PuCuRbS₃ in Cmcm, no. 63 by r2SCAN+rVV10 => field gradient Vzz (Rb) 2.16 ×10²¹ V/m², field gradient's asymmetry (Rb) 0.86, quadrupole coupling size (Rb) 6.96 MHz, highest NQR line (Rb) 3.89 MHz, field gradient Vzz (Cu) -0.59 ×10²¹ V/m², field gradient's asymmetry (Cu) 0.57
NiTbGe₃ in Cmmm, no. 65 by r²SCAN => field gradient Vzz (Ni) -3.54 ×10²¹ V/m², field gradient's asymmetry (Ni) 0.07, quadrupole coupling size (Ni) 13.9 MHz, highest NQR line (Ni) 6.94 MHz
Sn₂In₃Mg₂ in P1̄, no. 2 by r²SCAN => field gradient Vzz (Mg) 0.15 ×10²¹ V/m², field gradient's asymmetry (Mg) 0.25, quadrupole coupling size (Mg) 0.735 MHz, highest NQR line (Mg) 0.218 MHz, field gradient Vzz (Sn) 5.81 ×10²¹ V/m², field gradient's asymmetry (Sn) 0.84
Pd₈TeSe₂ in C2/m, no. 12 by r²SCAN => field gradient Vzz (Te) 14.7 ×10²¹ V/m², field gradient's asymmetry (Te) 0.96, field gradient Vzz (Se) 2.02 ×10²¹ V/m², field gradient's asymmetry (Se) 0.58